Simulation summary

[MACE-MPA-0 (machine-learned potential)] TaTiGe₂Si₂ (F222): volume = 15.2 Å³ per atom